First-principles data

rock-salt TiN(110) (Fm3̄m, cubic) (thickness t = 4.5 Å) was studied in r2SCAN, where its γ_surf equals 3.1 J/m2. Within PBEsol, In₂GaAlO₆(112̄0) (R3̄, rhombohedral) (thickness t = 5.3 Å) is found to have a γ_surf of 0.9 J/m2. Within PET-OMat-S (machine-learned potential), the (100) surface of HfZrC (Pmn21) (10.0 Å film) is found to have a γ_surf of 2.3 J/m2. Within PBE, the (11-20) surface of Mg2SSe (R3m) (10.3 Å film) is found to have a γ_surf of 0.5 J/m2. Within PBE, NaCl-type ScSb(001) (thickness t = 14.7 Å) is found to have a γ_surf of 0.5 J/m2. Within PBE, CrSi₂(110) (I4/mmm, tetragonal) (thickness t = 6.5 Å) (remark: doubtful: it includes the strain energy of another functional's geometry) is found to have a γ_surf of 2.0 J/m2. Within PET-OMat-S (machine-learned potential), the (11-20) surface of CaCuP (P63/mmc) (4.0 Å film) is found to have a γ_surf of 1.0 J/m2. MnP-type PtGe(100) (thickness t = 11.5 Å) was studied in r2SCAN, where its γ_surf equals 1.4 J/m2. Within PET-OMAD-S (machine-learned potential), the (110) surface of Rb2Se3 (Cmc21) (18.7 Å film) is found to have a γ_surf of 0.2 J/m2. Within PBE, Ga₂AlP₂As(112̄0) (P3m1, trigonal) (thickness t = 3.9 Å) is found to have a γ_surf of 0.6 J/m2. Within PBE, GaScN₂(112̄0) (R3m, rhombohedral) (thickness t = 6.6 Å) (remark: doubtful: it includes the strain energy of another functional's geometry) is found to have a γ_surf of 1.3 J/m2. HfSn₂(0001) (P6₂22, hexagonal) (thickness t = 10.1 Å) was studied in PET-MAD-S 1.6 (machine-learned potential), where its γ_surf equals 1.3 J/m2. GaAlPSb(112̄0) (R3m, rhombohedral) (thickness t = 6.3 Å) was studied in LDA (remark: doubtful: it includes the strain energy of another functional's geometry), where its γ_surf equals 0.8 J/m2. In₂GaP₃(112̄0) (P3m1, trigonal) (thickness t = 6.1 Å) was studied in MACE-MPA-0 (machine-learned potential), where its γ_surf equals 0.6 J/m2. Within PET-OMat-S (machine-learned potential), the (010) surface of NiTi (P21/m) (8.0 Å film) is found to have a γ_surf of 2.1 J/m2. Within PET-OMAD-S+D3(BJ) (machine-learned potential), Ga₄PAs₃(010) (Cm, monoclinic) (thickness t = 10.1 Å) is found to have a γ_surf of 1.0 J/m2.